DFT results

Within transition-state theory on HSE06-D3(BJ)//r2SCAN+rVV10, the reaction O-B(NMe2)2* + H2O → O-B(NMe2)(OH)* + HNMe2 (co-reactant's ligand exchange; following O-H* + B(NMe2)3 → O-B(NMe2)2* + HNMe2; the grafted B is bonded to one O of the surface) on α-cristobalite SiO2(101) with a single-silanol density of 4.9 nm⁻² (calculated in a cell of 1.63 square nanometers) (remark: r2SCAN+rVV10 missed its lab check on barriers; a lower path may exist) is found to have a log10 of the rate constant of crossing the barrier in s⁻¹ (from the adsorbed state, 300 °C) of 3.9 and a log10 of the rate constant of crossing the barrier in s⁻¹ (from the adsorbed state, 400 °C) of 5.2. The reaction N-Ti(NEtMe)3* + NH3 → N-Ti(NH2)(NEtMe)2* + HNEtMe (co-reactant's ligand exchange; following N-H* + Ti(NEtMe)4 → N-Ti(NEtMe)3* + HNEtMe; the grafted Ti is bonded to one N of the surface) on TiN(111), with a full layer of NH in the places of the next N (cell cross-section 0.93 nm² parallel to the surface) was studied in transition-state theory on rev-vdW-DF2//r2SCAN+rVV10 (remark: r2SCAN+rVV10 missed its lab check on barriers; a lower path may exist), where its log10 of the rate constant of crossing the barrier in s⁻¹ (from the adsorbed state, 300 °C) equals -4.3 and its log10 of the rate constant of crossing the barrier in s⁻¹ (from the adsorbed state, 400 °C) equals -2.1. Within transition-state theory on RPBE//r2SCAN+rVV10, the reaction PH2* → PH* + H* (decomposition of an adsorbed fragment; the group's H moves to a surface Si atom that is two bonds from its site) at the two atoms of one dimer (Si-PH2 and Si-H) on otherwise clean Si(001)-2×1, with one C atom in the nearest like top site that isn't bonded to the site (2.36 nm² cell) (remark: r2SCAN+rVV10 missed its lab check on barriers; a bare dimer is flat rather than buckled in some state) is found to have a log10 of the rate constant of crossing the barrier in s⁻¹ (400 °C) of 5.1, a log10 of the rate constant of crossing the barrier in s⁻¹ (600 °C) of 6.8, a log10 of the rate constant of crossing the barrier in s⁻¹ (800 °C) of 7.9 and a log10 of the rate constant of crossing the barrier in s⁻¹ (1000 °C) of 8.6. The etch step (*Si)2(*SiI)SiI + H2O(g) + H2O(g) → (*Si)2(*SiI)Si(OH) + HI(g) + H2O(g) (H2O replacing I, with a second H2O as the proton's relay) on Si(100)-(2×1), with one I on each dimer atom (1.18 nm² cell) was studied in transition-state theory on rev-vdW-DF2//r2SCAN+rVV10 (remark: r2SCAN+rVV10 missed its lab check on barriers; a higher saddle may lie on the way; includes the strain of a crowded layer), where its log10 of the rate constant of crossing the barrier in s⁻¹ (from the adsorbed state, 25 °C) equals -7.2, its log10 of the rate constant of crossing the barrier in s⁻¹ (from the adsorbed state, 250 °C) equals -0.8 and its log10 of the rate constant of crossing the barrier in s⁻¹ (from the adsorbed state, 600 °C) equals 2.5. Within transition-state theory on HSE06-D3(BJ)//r2SCAN+rVV10, the etch step (*N)2(*NH)Si(NH2) + HF(g) + H2O(g) → (*N)(*NH)SiF(NH2) + *NH + H2O(g) (HF breaking the Si-N back bond (to *N), with H2O as the proton's relay) on amorphous Si3N4 surface terminated with 4.3 NH2 and 4.3 NH per nm² (initial d(Si-N) = 1.71, 1.71, 1.81, 1.85 Å at the reacting Si, 1.81 Å bond broken, cell area 1.16 nm²) (remark: r2SCAN+rVV10 missed its lab check on barriers; a lower path may exist; its edge-sharing tetrahedra may be unusually reactive; one patch of a glass that a learned potential made; one site of one small amorphous model; the surface is metastable, as it has a lower form) is found to have a log10 of the rate constant of crossing the barrier in s⁻¹ (from the adsorbed state, 25 °C) of -11.8, a log10 of the rate constant of crossing the barrier in s⁻¹ (from the adsorbed state, 250 °C) of -1.3 and a log10 of the rate constant of crossing the barrier in s⁻¹ (from the adsorbed state, 600 °C) of 4.3. The reaction PH3(g) → PH2* + H* (dissociative adsorption; PH2 goes to the Si atom and H to the Ge atom) at the two atoms of one dimer (bare Si and bare Ge) on clean Si0.5Ge0.5(001)-(2×1) with ain-plane = a_Si (ε = −2.0%) (cell cross-section 2.36 nm² parallel to the surface) was studied in transition-state theory on RPBE//r2SCAN+rVV10 (remark: r2SCAN+rVV10 missed its lab check on barriers; one random arrangement of the alloy), where its log10 of the rate constant of crossing the barrier in s⁻¹ (from the adsorbed state, 800 °C) equals 8.6 and its log10 of the rate constant of crossing the barrier in s⁻¹ (from the adsorbed state, 1000 °C) equals 9.2. The etch step *OH + *OH → *O + H2O(g) (H2O forming from OH and a neighbouring OH; once the site has reacted with 2 HF) on bare bixbyite In2O3(111) (1.78 nm² cell) was studied in transition-state theory on r2SCAN+rVV10 (remark: not checked against measurements; the initial surface may have a lower form; the products lie above the transition state), where its log10 of the rate constant of crossing the barrier in s⁻¹ (25 °C) equals -11.4, its log10 of the rate constant of crossing the barrier in s⁻¹ (250 °C) equals -0.9 and its log10 of the rate constant of crossing the barrier in s⁻¹ (600 °C) equals 4.6. Within transition-state theory on HSE06-D3(BJ)//r2SCAN+rVV10 with a ωB97M-V cluster correction, the etch step (*Ge)GeHCl2 → *GeH + GeCl2(g) (GeCl2 leaving) on H-Ge(111) surface with each top Ge atom singly terminated (computational cell spanning 1.25 nm² in the surface plane) (remark: r2SCAN+rVV10 missed its lab check on barriers) is found to have a log10 of the rate constant of crossing the barrier in s⁻¹ (25 °C) of -16.7, a log10 of the rate constant of crossing the barrier in s⁻¹ (250 °C) of -4.0 and a log10 of the rate constant of crossing the barrier in s⁻¹ (600 °C) of 2.7. The reaction O-H* + WF6 → O-WF5* + HF (first ligand exchange) on hydroxylated hexagonal La2O3(0001), with 10.0 OH per nm² (1.20 nm² cell) was studied in transition-state theory on rev-vdW-DF2//r2SCAN+rVV10 (remark: r2SCAN+rVV10 missed its lab check on barriers; a higher saddle may lie on the way; a more strongly bound state lies off this path; other bonds change too), where its log10 of the rate constant of crossing the barrier in s⁻¹ (from the adsorbed state, 100 °C) equals -0.6, its log10 of the rate constant of crossing the barrier in s⁻¹ (from the adsorbed state, 200 °C) equals 1.9, its log10 of the rate constant of crossing the barrier in s⁻¹ (from the adsorbed state, 300 °C) equals 3.5 and its log10 of the rate constant of crossing the barrier in s⁻¹ (from the adsorbed state, 400 °C) equals 4.5. The reaction OMe* → H2C=O* + H* (ligand's decomposition on a metal; following MeOH → OMe* + H) on bare Co(0001) (0.84 nm² cell) was studied in transition-state theory on RPBE//r2SCAN+rVV10, where its log10 of the rate constant of crossing the barrier in s⁻¹ (100 °C) equals 0.5, its log10 of the rate constant of crossing the barrier in s⁻¹ (200 °C) equals 3.1, its log10 of the rate constant of crossing the barrier in s⁻¹ (300 °C) equals 4.8 and its log10 of the rate constant of crossing the barrier in s⁻¹ (400 °C) equals 6.0. Within transition-state theory on ωB97M-V//r2SCAN+rVV10, the reaction O-H* + O-GaCl2* → (O)2GaCl* + HCl (later ligand exchange; following O-H* + GaCl3 → O-GaCl2* + HCl; the grafted Ga is bonded to one O and two OH of the surface) on β-phase Ga2O3(010) surface after hydroxylation, with areal densities of 5.8 nm⁻² for terminal OH and 5.8 nm⁻² for bridging OH (cell cross-section 1.37 nm² parallel to the surface) (remark: r2SCAN+rVV10 missed its lab check on barriers; a lower path may exist; the products lie above the transition state; the saddle may be that of another motion) is found to have a log10 of the rate constant of crossing the barrier in s⁻¹ (100 °C) of -5.1, a log10 of the rate constant of crossing the barrier in s⁻¹ (200 °C) of -1.1, a log10 of the rate constant of crossing the barrier in s⁻¹ (300 °C) of 1.5 and a log10 of the rate constant of crossing the barrier in s⁻¹ (400 °C) of 3.3. The reaction O-H* + O-ZnEt* → (O)2Zn* + C2H6 (later ligand exchange; following O-H* + ZnEt2 → O-ZnEt* + C2H6; the grafted Zn is bonded to two O and one OH of the surface) on hydroxylated monoclinic HfO2(001), with 7.6 bridging OH per nm² (1.06 nm² cell) was studied in transition-state theory on r2SCAN+rVV10 (remark: this method missed its lab check on barriers), where its log10 of the rate constant of crossing the barrier in s⁻¹ (100 °C) equals -9.0, its log10 of the rate constant of crossing the barrier in s⁻¹ (200 °C) equals -4.4, its log10 of the rate constant of crossing the barrier in s⁻¹ (300 °C) equals -1.5 and its log10 of the rate constant of crossing the barrier in s⁻¹ (400 °C) equals 0.6. The etch step *WF5 + *F → WF6(g) (the W is an adatom, and takes F from the terrace) on W(110) at a terrace loading of 0.9 F/nm² (simulation cell with a 1.13 nm² cross-section parallel to the surface) was studied in transition-state theory on rev-vdW-DF2//r2SCAN+rVV10 (remark: not checked against measurements; a higher saddle may lie on the way; its electronic state is in doubt; the initial surface has a lower form; the path was followed in a higher electronic state; the products lie above the transition state; the saddle may be that of another motion; this method's largest rise lies between other states), where its log10 of the rate constant of crossing the barrier in s⁻¹ (25 °C) equals -18.8, its log10 of the rate constant of crossing the barrier in s⁻¹ (250 °C) equals -5.1 and its log10 of the rate constant of crossing the barrier in s⁻¹ (600 °C) equals 2.1. Within transition-state theory on rev-vdW-DF2//r2SCAN+rVV10, the reaction O-SiH3* + H2O → O-SiH2(OH)* + H2 (co-reactant's ligand exchange; following O-H* + SiH3(NiPr2) → O-SiH3* + HNiPr2; the grafted Si is bonded to one O of the surface) on hydroxylated α-Al2O3 (0001) with a bridging OH density of 15.3 nm⁻² (calculated in a cell of 1.37 square nanometers) (remark: r2SCAN+rVV10 missed its lab check on barriers) is found to have a log10 of the rate constant of crossing the barrier in s⁻¹ (from the adsorbed state, 300 °C) of -1.8 and a log10 of the rate constant of crossing the barrier in s⁻¹ (from the adsorbed state, 400 °C) of 0.1. Within transition-state theory on r2SCAN+rVV10, the reaction Br* + H* → HBr(g) (recombinative desorption) at an adatom and the nearest rest atom (Ge-Br and Sn-H) on otherwise clean Ge(111)-2×2 with adatoms (cell cross-section 1.66 nm² parallel to the surface) (remark: this method missed its lab check on barriers; the products lie above the transition state) is found to have a log10 of the rate constant of crossing the barrier in s⁻¹ (300 °C) of 4.7, a log10 of the rate constant of crossing the barrier in s⁻¹ (400 °C) of 5.9 and a log10 of the rate constant of crossing the barrier in s⁻¹ (500 °C) of 6.9. The reaction N2H4(g) → NH2* + NH2* (dissociative adsorption; NH2 goes to the Al atom and NH2 to the N atom) at two bonded surface atoms (bare Al and bare N) on AlN(10-10) surface without adsorbates (cell cross-section 1.23 nm² parallel to the surface) was studied in transition-state theory on HSE06-D3(BJ)//r2SCAN+rVV10 (remark: r2SCAN+rVV10 missed its lab check on barriers; a lower path may exist; a spin crossing wasn't calculated; one fragment hasn't reached its own site), where its log10 of the rate constant of crossing the barrier in s⁻¹ (from the adsorbed state, 1100 °C) equals 8.7, its log10 of the rate constant of crossing the barrier in s⁻¹ (from the adsorbed state, 1350 °C) equals 9.7 and its log10 of the rate constant of crossing the barrier in s⁻¹ (from the adsorbed state, 1600 °C) equals 10.5. Within transition-state theory on HSE06-D3(BJ)//r2SCAN+rVV10, the reaction N-GaMe2* + N2H4 → N-GaMe(NHNH2)* + CH4 (co-reactant's ligand exchange; following N-H* + GaMe3 → N-GaMe2* + CH4; the grafted Ga is bonded to one N and one NH2 of the surface) on NH2/H-terminated GaN(10-10) (one NH2 per surface Ga, one H per surface N) (calculated in a cell of 0.99 square nanometers) (remark: r2SCAN+rVV10 missed its lab check on barriers) is found to have a log10 of the rate constant of crossing the barrier in s⁻¹ (from the adsorbed state, 100 °C) of -12.6, a log10 of the rate constant of crossing the barrier in s⁻¹ (from the adsorbed state, 200 °C) of -7.2, a log10 of the rate constant of crossing the barrier in s⁻¹ (from the adsorbed state, 300 °C) of -3.7 and a log10 of the rate constant of crossing the barrier in s⁻¹ (from the adsorbed state, 400 °C) of -1.2.